Calculated properties

Crystal & Symmetry & Case & Functional & Remark & Result & experiment \\
\hline
Na$_3$Zn$_2$SbO$_6$ & No. 12 & - & r2SCAN & - & mean atomic volume 11.1 A^3/atom & - \\
Bi$_3$SbS$_6$ & No. 11 & - & r²SCAN+rVV10 & - & formation energy -0.40 eV/atom & - \\
calcite-type zinc(II) carbonate & - & - & HSE06 & - & computed bandgap 5.83 eV & - \\
CaInB$_3$O$_7$ & No. 67 & - & HSE06 & - & formation energy -2.47 eV/atom & - \\
rocksalt barium monotelluride & - & - & HSE06 & - & computed lowest direct bandgap 2.71 eV; computed energy gap including spin-orbit interaction 2.01 eV & - \\
monoclinic lanthanum orthotantalate (100) surface & No. 14 & atoms: as cut & r2SCAN & - & semilocal ionisation potential IP = E$_{vac}$ − E$_V$ 5.17 eV; electron affinity (semilocal DFT) 1.21 eV & - \\
Pm$_8$Al$_3$N$_6$ & No. 164 & V$_{Al}^{×}$ center, Al-rich growth conditions & r2SCAN & - & E$_f$ 1.00 eV & - \\
Tb$_2$Br$_3$ (terbium sesquibromide) & No. 12 & - & HSE06 & 4f levels left out & computed lowest direct bandgap 1.28 eV & - \\
Na$_2$Ba$_3$Ca$_5$B$_6$N$_{12}$ & No. 2 & - & r2SCAN & - & mean atomic volume 15.2 A^3/atom & - \\
GaVSiO$_5$ & No. 62 & - & HSE06 & - & computed lowest direct bandgap 3.39 eV & - \\
RbInO2 & P3121 & - & r²SCAN+rVV10 & - & shear modulus 24 GPa; elastic modulus 64 GPa & - \\
LiOH·H$_2$O & No. 6 & - & r²SCAN+D4 & - & formation energy -1.36 eV/atom & LiOH(H2O) (monoclinic, C2/m): formation enthalpy = -791 kJ/mol \\